Computed values

Calculations on HfO2:(Y,F) in the polar Pca2₁ phase, 3.12% cation-site Y and 1.56% anion-site F (stress-free, one quasi-random Hf31YO63F cell, uniform polarization reversal through the tetragonal structure) with GGA-PBEsol (remark: the same calculation in r2SCAN+rVV10 missed its lab check; real films switch at far lower fields) yield an ideal coercive field from the steepest point of the switching energy profile, forward of 18.4 MV/cm and an intrinsic coercive field from max. dE/dP along the path, backward switching of 17.5 MV/cm.
With GGA-PBEsol, we obtain for the polar Pca2₁ phase of HfO2 with 3.12 cat.% Sr and compensating vacancies on 1.56% of O sites ((111) film at +3% biaxial strain, one quasi-random Hf31SrO63 cell, uniform polarization reversal with the polar and spacer layers swapping roles) (remark: the same calculation in r2SCAN+rVV10 missed its lab check; real films switch at far lower fields) an ideal coercive field from the steepest point of the switching energy profile, forward of 10.8 MV/cm and an intrinsic coercive field from max. dE/dP along the path, backward switching of 10.8 MV/cm.
With r²SCAN, we obtain for polar orthorhombic (Pca21) ZrO2 with Y on 6.25% of the cation sites and Nb on 6.25% of the cation sites ((001) film at -2% biaxial strain, one quasi-random Zr28Y2Nb2O64 cell, uniform polarization reversal through the tetragonal structure) (remark: the same calculation in r2SCAN+rVV10 missed its lab check; real films switch at far lower fields) an ideal coercive field from the steepest point of the switching energy profile, forward of 9.5 MV/cm and an intrinsic coercive field from max. dE/dP along the path, backward switching of 9.4 MV/cm.
With r²SCAN, we obtain for wurtzite GaN with Zn on 12.5% of the cation sites and Zr on 12.5% of the cation sites (stress-free, one quasi-random Ga36Zn6Zr6N48 cell, uniform polarization reversal through the layered hexagonal structure) (remark: the same calculation in r2SCAN+rVV10 missed its lab check; real films switch at far lower fields) an ideal coercive field from the steepest point of the switching energy profile, forward of 25.5 MV/cm and an intrinsic coercive field from max. dE/dP along the path, backward switching of 26.7 MV/cm.
Calculations on polar orthorhombic ZrO2 (space group 29) with a cation-site Ge fraction of 6.25% ((001) film at 0% biaxial strain, one quasi-random Zr30Ge2O64 cell, uniform polarization reversal with the polar and spacer layers swapping roles) with r²SCAN (remark: the same calculation in r2SCAN+rVV10 missed its lab check; real films switch at far lower fields) yield an ideal coercive field from the steepest point of the switching energy profile, forward of 4.8 MV/cm and an intrinsic coercive field from max. dE/dP along the path, backward switching of 4.9 MV/cm.
With r2SCAN+rVV10, we obtain for wurtzite ZnO with Sr on 33.3% of the cation sites (stress-free, one quasi-random Zn32Sr16O48 cell, uniform polarization reversal through the layered hexagonal structure) (remark: this method missed its lab check; real films switch at far lower fields) an ideal coercive field from the steepest point of the switching energy profile, forward of 18.0 MV/cm and an intrinsic coercive field from max. dE/dP along the path, backward switching of 20.8 MV/cm.
With r2SCAN+rVV10, we obtain for (Li, Ti)-codoped w-AlN with Li on 4.17% and Ti on 8.33% of cation sites (stress-free, one quasi-random Al42Ti4Li2N48 cell, uniform polarization reversal through the layered hexagonal structure) (remark: this method missed its lab check; real films switch at far lower fields) an ideal coercive field from the steepest point of the switching energy profile, forward of 22.7 MV/cm and an intrinsic coercive field from max. dE/dP along the path, backward switching of 22.5 MV/cm.
Calculations on the polar Pca2₁ phase of HfO2 with 3.12 cat.% Sr and compensating vacancies on 1.56% of O sites (stress-free, one quasi-random Hf31SrO63 cell, uniform polarization reversal through the tetragonal structure) with GGA-PBEsol (remark: the same calculation in r2SCAN+rVV10 missed its lab check; real films switch at far lower fields) yield an ideal coercive field from the steepest point of the switching energy profile, forward of 15.0 MV/cm and an intrinsic coercive field from max. dE/dP along the path, backward switching of 11.4 MV/cm.
Calculations on w-GaN:In with In at 25% of cation sites (stress-free, one quasi-random Ga36In12N48 cell, uniform polarization reversal through the layered hexagonal structure) with r²SCAN (remark: the same calculation in r2SCAN+rVV10 missed its lab check; real films switch at far lower fields) yield an ideal coercive field from the steepest point of the switching energy profile, forward of 36.6 MV/cm and an intrinsic coercive field from max. dE/dP along the path, backward switching of 36.0 MV/cm.
Calculations on (Zn, V)-codoped w-AlN with Zn on 33.3% and V on 16.7% of cation sites (stress-free, one quasi-random Al24Zn16V8N48 cell, uniform polarization reversal through the layered hexagonal structure) with r²SCAN (remark: the same calculation in r2SCAN+rVV10 missed its lab check; real films switch at far lower fields) yield an ideal coercive field from the steepest point of the switching energy profile, forward of 21.3 MV/cm and an intrinsic coercive field from max. dE/dP along the path, backward switching of 21.5 MV/cm.
Calculations on polar orthorhombic (Pca21) Hf0.5Zr0.5O2 with Ti on 6.25% of the cation sites ((111) film at +1% biaxial strain, one quasi-random Hf15Zr15Ti2O64 cell, uniform polarization reversal through the tetragonal structure) with r²SCAN (remark: the same calculation in r2SCAN+rVV10 missed its lab check; real films switch at far lower fields) yield an ideal coercive field from the steepest point of the switching energy profile, forward of 8.9 MV/cm and an intrinsic coercive field from max. dE/dP along the path, backward switching of 15.2 MV/cm.
Calculations on polar orthorhombic HfO2 (space group 29) with a cation-site Ti fraction of 3.12% (stress-free, one quasi-random Hf31TiO64 cell, uniform polarization reversal with oxygen crossing the cation planes, through Pbcm) with GGA-PBEsol (remark: the same calculation in r2SCAN+rVV10 missed its lab check; real films switch at far lower fields) yield an ideal coercive field from the steepest point of the switching energy profile, forward of 17.3 MV/cm and an intrinsic coercive field from max. dE/dP along the path, backward switching of 17.3 MV/cm.
With r²SCAN, we obtain for Lu/Ta co-substituted Pca2₁ HfO2 (Lu on 3.12% of cation sites, Ta on 3.12% of cation sites) (stress-free, one quasi-random Hf30LuTaO64 cell, uniform polarization reversal through the tetragonal structure) (remark: the same calculation in r2SCAN+rVV10 missed its lab check; real films switch at far lower fields) an ideal coercive field from the steepest point of the switching energy profile, forward of 19.8 MV/cm and an intrinsic coercive field from max. dE/dP along the path, backward switching of 19.6 MV/cm.
Calculations on polar orthorhombic Hf0.5Zr0.5O2 (space group 29) with a cation-site Ti fraction of 12.5% (stress-free, one quasi-random Hf14Zr14Ti4O64 cell, uniform polarization reversal with the polar and spacer layers swapping roles) with LDA (remark: the same calculation in r2SCAN+rVV10 missed its lab check; another path to the same state is lower; real films switch at far lower fields) yield an ideal coercive field from the steepest point of the switching energy profile, forward of 15.3 MV/cm and an intrinsic coercive field from max. dE/dP along the path, backward switching of 15.3 MV/cm.
With LDA, we obtain for polar orthorhombic Hf0.5Zr0.5O2 (space group 29) with a cation-site Si fraction of 6.25% ((001) film at -3% biaxial strain, one quasi-random Hf15Zr15Si2O64 cell, uniform polarization reversal through the tetragonal structure) (remark: the same calculation in r2SCAN+rVV10 missed its lab check; real films switch at far lower fields) an ideal coercive field from the steepest point of the switching energy profile, forward of 22.0 MV/cm and an intrinsic coercive field from max. dE/dP along the path, backward switching of 14.9 MV/cm.
With r²SCAN, we obtain for polar orthorhombic ZrO2 whose cation sites are 3.12% La and 3.12% Y, with 1.56% of the O sites vacant to compensate (stress-free, one quasi-random Zr30LaYO63 cell, uniform polarization reversal with oxygen crossing the cation planes, through Pbcm) (remark: the same calculation in r2SCAN+rVV10 missed its lab check; real films switch at far lower fields) an ideal coercive field from the steepest point of the switching energy profile, forward of 14.9 MV/cm and an intrinsic coercive field from max. dE/dP along the path, backward switching of 15.0 MV/cm.
With r2SCAN+rVV10, we obtain for (Mg, V)-codoped w-AlN with Mg on 4.17% and V on 2.08% of cation sites (stress-free, one quasi-random Al45Mg2VN48 cell, uniform polarization reversal through the layered hexagonal structure) (remark: this method missed its lab check; real films switch at far lower fields) an ideal coercive field from the steepest point of the switching energy profile, forward of 28.2 MV/cm and an intrinsic coercive field from max. dE/dP along the path, backward switching of 28.1 MV/cm.
With LDA, we obtain for ZrO2:Si in the polar orthorhombic phase at 6.25% cation substitution, the dopants filling adjacent (010) cation planes in turn (stress-free, Zr30Si2O64 cell, uniform polarization reversal with oxygen crossing the cation planes, through Pbcm) (remark: the same calculation in r2SCAN+rVV10 missed its lab check; real films switch at far lower fields) an ideal coercive field from the steepest point of the switching energy profile, forward of 20.5 MV/cm and an intrinsic coercive field from max. dE/dP along the path, backward switching of 20.6 MV/cm.
With LDA, we obtain for polar orthorhombic (Pca21) ZrO2 with Mg on 3.12% of the cation sites and compensating vacancies on 1.56% of the O sites ((001) film at -1% biaxial strain, one quasi-random Zr31MgO63 cell, uniform polarization reversal with oxygen crossing the cation planes, through Pbcm) (remark: the same calculation in r2SCAN+rVV10 missed its lab check; real films switch at far lower fields) an ideal coercive field from the steepest point of the switching energy profile, forward of 14.7 MV/cm and an intrinsic coercive field from max. dE/dP along the path, backward switching of 14.7 MV/cm.
Calculations on the polar Pca2₁ phase of Hf0.5Zr0.5O2 with 3.12 cat.% Ca and compensating vacancies on 1.56% of O sites ((001) film at -2% biaxial strain, one quasi-random Zr16Hf15CaO63 cell, uniform polarization reversal with the polar and spacer layers swapping roles) with LDA (remark: the same calculation in r2SCAN+rVV10 missed its lab check; real films switch at far lower fields) yield an ideal coercive field from the steepest point of the switching energy profile, forward of 9.1 MV/cm and an intrinsic coercive field from max. dE/dP along the path, backward switching of 8.8 MV/cm.
Calculations on wurtzite GaN with Sc on 25% of the cation sites (stress-free, one quasi-random Ga36Sc12N48 cell, uniform polarization reversal through the layered hexagonal structure) with GGA-PBEsol (remark: the same calculation in r2SCAN+rVV10 missed its lab check; real films switch at far lower fields) yield an ideal coercive field from the steepest point of the switching energy profile, forward of 23.7 MV/cm and an intrinsic coercive field from max. dE/dP along the path, backward switching of 23.5 MV/cm.
Calculations on polar orthorhombic ZrO2 (space group 29) with a cation-site Si fraction of 6.25% (stress-free, one quasi-random Zr30Si2O64 cell, uniform polarization reversal with oxygen crossing the cation planes, through Pbcm) with r²SCAN (remark: the same calculation in r2SCAN+rVV10 missed its lab check; real films switch at far lower fields) yield an ideal coercive field from the steepest point of the switching energy profile, forward of 19.4 MV/cm and an intrinsic coercive field from max. dE/dP along the path, backward switching of 19.4 MV/cm.
With GGA-PBEsol, we obtain for polar orthorhombic (Pca21) HfO2 ((001) film at +2% biaxial strain, uniform polarization reversal with oxygen crossing the cation planes, through Pbcm) (remark: the same calculation in r2SCAN+rVV10 missed its lab check; real films switch at far lower fields) an ideal coercive field from the steepest point of the switching energy profile, forward of 17.0 MV/cm and an intrinsic coercive field from max. dE/dP along the path, backward switching of 16.9 MV/cm.
With GGA-PBEsol, we obtain for the polar Pca2₁ phase of HfO2 with 3.12 cat.% Ca and compensating vacancies on 1.56% of O sites ((001) film at -2% biaxial strain, one quasi-random Hf31CaO63 cell, uniform polarization reversal with oxygen crossing the cation planes, through Pbcm) (remark: the same calculation in r2SCAN+rVV10 missed its lab check; real films switch at far lower fields) an ideal coercive field from the steepest point of the switching energy profile, forward of 21.7 MV/cm and an intrinsic coercive field from max. dE/dP along the path, backward switching of 21.6 MV/cm.
With r²SCAN, we obtain for polar orthorhombic HfO2 whose cation sites are 3.12% Y and 3.12% Sc, with 1.56% of the O sites vacant to compensate (stress-free, one quasi-random Hf30YScO63 cell, uniform polarization reversal through the tetragonal structure) (remark: the same calculation in r2SCAN+rVV10 missed its lab check; real films switch at far lower fields) an ideal coercive field from the steepest point of the switching energy profile, forward of 15.6 MV/cm and an intrinsic coercive field from max. dE/dP along the path, backward switching of 14.5 MV/cm.
With r2SCAN+rVV10, we obtain for polar orthorhombic HfO2 whose cation sites are 6.25% Gd and 3.12% Ce, with 1.56% of the O sites vacant to compensate (stress-free, one quasi-random Hf29Gd2CeO63 cell, uniform polarization reversal with the polar and spacer layers swapping roles) (remark: this method missed its lab check; another path to the same state is lower; real films switch at far lower fields) an ideal coercive field from the steepest point of the switching energy profile, forward of 16.0 MV/cm and an intrinsic coercive field from max. dE/dP along the path, backward switching of 11.8 MV/cm.
With r²SCAN, we obtain for Gd/Ta co-substituted Pca2₁ Hf0.5Zr0.5O2 (Gd on 3.12% of cation sites, Ta on 3.12% of cation sites) (stress-free, one quasi-random Hf15Zr15GdTaO64 cell, uniform polarization reversal through the tetragonal structure) (remark: the same calculation in r2SCAN+rVV10 missed its lab check; real films switch at far lower fields) an ideal coercive field from the steepest point of the switching energy profile, forward of 13.6 MV/cm and an intrinsic coercive field from max. dE/dP along the path, backward switching of 13.1 MV/cm.
With LDA, we obtain for the polar Pca2₁ phase of Hf0.5Zr0.5O2 with 6.25 cat.% Sc and compensating vacancies on 1.56% of O sites ((001) film at 0% biaxial strain, one quasi-random Hf15Zr15Sc2O63 cell, uniform polarization reversal with the polar and spacer layers swapping roles) (remark: the same calculation in r2SCAN+rVV10 missed its lab check; real films switch at far lower fields) an ideal coercive field from the steepest point of the switching energy profile, forward of 11.1 MV/cm and an intrinsic coercive field from max. dE/dP along the path, backward switching of 10.2 MV/cm.
Calculations on the polar Pca2₁ phase of HfO2 with 6.25 cat.% Gd and compensating vacancies on 1.56% of O sites (stress-free, one quasi-random Hf30Gd2O63 cell, uniform polarization reversal with oxygen crossing the cation planes, through Pbcm) with r²SCAN (remark: the same calculation in r2SCAN+rVV10 missed its lab check; real films switch at far lower fields) yield an ideal coercive field from the steepest point of the switching energy profile, forward of 19.1 MV/cm and an intrinsic coercive field from max. dE/dP along the path, backward switching of 19.0 MV/cm.
Calculations on Pca2_1 HfO2:Y with 6.25% Y on the cation sublattice and 1.56% compensating plus 1.56% uncompensated V_O on the O sublattice (stress-free, one quasi-random Hf30Y2O62 cell, uniform polarization reversal with oxygen crossing the cation planes, through Pbcm) with r²SCAN (remark: the same calculation in r2SCAN+rVV10 missed its lab check; real films switch at far lower fields) yield an ideal coercive field from the steepest point of the switching energy profile, forward of 20.1 MV/cm and an intrinsic coercive field from max. dE/dP along the path, backward switching of 18.2 MV/cm.
With LDA, we obtain for w-AlN with mutually compensating cation and nitrogen vacancies (4.17% and 4.17% of the respective sublattices) (stress-free, Al46N46 cell, uniform polarization reversal through the layered hexagonal structure) (remark: the same calculation in r2SCAN+rVV10 missed its lab check; real films switch at far lower fields) an ideal coercive field from the steepest point of the switching energy profile, forward of 22.8 MV/cm and an intrinsic coercive field from max. dE/dP along the path, backward switching of 22.8 MV/cm.
Calculations on polar orthorhombic HfO2 whose cation sites are 6.25% Al and 6.25% Sc, with 3.12% of the O sites vacant to compensate (stress-free, one quasi-random Hf28Al2Sc2O62 cell, uniform polarization reversal through the tetragonal structure) with r²SCAN (remark: the same calculation in r2SCAN+rVV10 missed its lab check; the tetragonal structure is distorted; real films switch at far lower fields) yield an ideal coercive field from the steepest point of the switching energy profile, forward of 13.4 MV/cm and an intrinsic coercive field from max. dE/dP along the path, backward switching of 38.4 MV/cm.